At the RPBE//rev-vdW-DF2 level, the reaction WO(N(CH3)2)* → W(N(CH3)2)* + O* on W(110) (remark: this method puts whole depositions too far uphill) shows a reaction energy (each species adsorbed separately) of 0.51 eV.
According to optB88-vdW//rev-vdW-DF2, the reaction MoHCp2* → MoH(Cp)* + (Cp)* on Si-terminated Mo3Si(110) (remark: this method puts whole depositions too far uphill) has a reaction energy (each species adsorbed separately) of -1.14 eV.
According to RPBE//rev-vdW-DF2, the elementary step CH₂N* → CH₂* + N* on Si-terminated MoSi₂(101̄1) (hexagonal phase) (remark: not checked against measurements) has a reaction energy (each species adsorbed separately) of -0.40 eV.
At the RPBE//rev-vdW-DF2 level, the reaction MoCl₅* + B* → MoCl₄* + BCl* on the Mo(110) surface (remark: this method puts whole depositions too far uphill) shows a reaction energy (each species adsorbed separately) of -0.90 eV.
At the HSE06-D3(BJ)//r2SCAN+rVV10 level, the reaction C2H2(g) → C2H2* (addition to dangling bonds; one C atom bonds to each site) at the two atoms of the upper terrace's last dimer (bare Si and bare Si) on Si(001)-(2×1) with SB steps having rebonded edges and H passivation away from the reaction site (4.73 nm² cell) (remark: not checked against measurements) shows a reaction energy (from the separated reactants to the product) of -3.17 eV.
According to optB88-vdW//rev-vdW-DF2, CH₃CH₂OH(a) → CH₂CH₂OH(a) + H(a) on the Ni(111) facet (remark: not checked against measurements) has a reaction energy (each species adsorbed separately) of 0.19 eV.
At the optB88-vdW//r2SCAN+rVV10 level, the reaction [C4H9S]* + ZrCl4 → Cl* + [C4H9S]ZrCl3 at a full inhibitor layer of butanethiol (bound by BuSH → C4H9S* + ½ H2; 5.6 per nm²) on bare TiN(100) slab (1.78 nm² cell) (remark: not checked against measurements; other bonds change too; the reference layer relaxed to a lower form) shows a reaction energy (from the separated reactants to the separated products) of 1.82 eV.
According to optB88-vdW//rev-vdW-DF2, the carbon-depositing step COH* → OH* + C* on the (111) face of platinum (remark: not checked against measurements) has a reaction energy (each species adsorbed separately) of 1.31 eV.
According to optB88-vdW//rev-vdW-DF2, CHOH(ads) → HCO(ads) + H(ads) on Si-terminated tetragonal WSi₂(112) (remark: not checked against measurements; the surface itself rearranges) has a reaction energy (each species adsorbed separately) of -0.74 eV.
At the RPBE//rev-vdW-DF2 level, the reaction CH₂CCH₂* + O* → CH₂CCH* + OH* on the Ir(111) surface (remark: not checked against measurements) shows a reaction energy (each species adsorbed separately) of 0.10 eV.
According to r2SCAN+rVV10//rev-vdW-DF2, the reaction Ti(CH3)2Cp2* + H* → Ti(CH3)Cp2* + CH4* on Al-terminated Al3Ti(110) (remark: this method puts whole depositions too far uphill) has a reaction energy (each species adsorbed separately) of -0.79 eV.
According to HSE06-D3(BJ)//r2SCAN+rVV10, the etch step HCl(g) → Cl (on 1 Al) + H (on 1 N) (HCl splitting its H-Cl bond, starting over Al and N) on bare AlN(101̄0) slab (0.93 nm² cell) (remark: not checked against measurements) has a reaction energy (from the separated reactants to the product) of -3.33 eV and an energy of the same dissociation (from the separated reactants to its lowest product found, which may be bonded otherwise than in the equation) of -3.56 eV.
At the RPBE//rev-vdW-DF2 level, C₂H₄(a) → CH₂CH(a) + H(a) on the Ru(0001) facet (remark: not checked against measurements) shows a reaction energy (each species adsorbed separately) of -0.28 eV.
At the RPBE//r2SCAN+rVV10 level, the reaction O-H* + (O)2HfCl2* → (O)3HfCl* + HCl (later ligand exchange; following O-H* + HfCl4 → O-HfCl3* + HCl and then O-H* + O-HfCl3* → (O)2HfCl2* + HCl; the grafted Hf is bonded to two O and one OH of the surface) on amorphous SiO2 with 4.1 OH per nm² (1.45 nm² cell) (remark: not checked against measurements; one patch of a glass that a learned potential made) shows a reaction energy (to the separated products) of 0.86 eV, a reaction energy (to the adsorbed products, before desorption) of 0.65 eV and a desorption energy of the gaseous product of 0.20 eV.
According to r2SCAN+rVV10, the reaction Ru(tmm)(CO)3 → Ru(tmm)(CO)2* + CO (Ru(tmm)(CO)3 = tricarbonyl(trimethylenemethane)ruthenium) at a full inhibitor layer of (dimethylamino)trimethylsilane (bound by SiMe3(NMe2) + H* → SiC3H9* + C2H7N; 2.5 per nm²), less one molecule per cell, on disordered RuO2 layer on Ru(0001), with 3.8 OH per nm² (a model of ruthenium's native oxide) (1.57 nm² cell) (remark: not checked against measurements; one patch of a glass that a learned potential made) has a reaction energy (from the separated reactants to the separated products) of -0.75 eV.
According to optB88-vdW//rev-vdW-DF2, the reaction SiIN(C(CH3)(NCH3))(CH3)* → SiN(C(CH3)(NCH3))(CH3)* + I* on Co/Si-terminated CoSi(100) (remark: not checked against measurements; an adsorbate has partly split; close to its periodic image, so may depend on the cell's size) has a reaction energy (each species adsorbed separately) of 0.18 eV.